Simulation summary

According to r2SCAN, Ag4Ni3MnO8 (R-3m, rhombohedral) has a mean atomic volume of 12 Å^3/atom. At the vdW-DF-cx level, 2H-lead diiodide shows a theoretical density of 6.13 g/cm³ and a decomposition energy (negative if stable) of -610 meV atom⁻¹. In the lab, it shows a density of 6.2 g/cm³ (300 K).